Simulation summary

| Crystal | Space group | System | Method | Remark | Result |
|---|---|---|---|---|---|
| monoclinic ZrO2 | P21/c | Cl on O's site next to Nb on Zr's site | PBE0 | the host may rearrange around Cl_O(+3) | pair binding energy for (Cl<sub>O</sub>–Nb<sub>Zr</sub>)<sup>••••</sup> formed from Cl<sub>O</sub><sup>•••</sup> + Nb<sub>Zr</sub><sup>•</sup> (positive = bound) -0.46 eV |
| beta-Ga<sub>2</sub>O<sub>3</sub> | C2/m | complex formed by Li at the Ga position and Li at the Ga position | HSE06 hybrid DFT | Li_Ga–Li_Ga(-4) may not be converged | pair binding energy for (Li<sub>Ga</sub>–Li<sub>Ga</sub>)′′′′ formed from Li<sub>Ga</sub>′′ + Li<sub>Ga</sub>′′ (positive = bound) -1.49 eV |